First-principles data

crystal & space group & theory & result \\
\hline
C2H10Cl2N2O & P21/c & r²SCAN+rVV10 & electron m* (∥ b) 1.1 m_0; conduction-band effective mass at 23° from [101] 1.3 m_0; conduction-band effective mass at 5° from [10−1] 3.8 m_0 \\
PbSnWO$_{6}$ & P-31c, no. 163 & r2SCAN & m$_{e}$* in the ab plane 0.46 m_0; electron effective mass along the c axis 2.7 m_0 \\
RbTl(BF$_{4}$)$_{2}$ & R-3m, no. 166 & r2SCAN & m$_{e}$* in the ab plane 0.86 m_0; electron effective mass along the c axis 1.1 m_0 \\
CsKNaH$_{3}$ & P2$_{1}$/m, no. 11 & r2SCAN & electron effective mass in a direction tilted 4 degrees from the c axis 0.51 m_0; electron m* (∥ b) 0.63 m_0; effective mass of electrons at an angle of 4° to the normal of the (100) plane 0.79 m_0 \\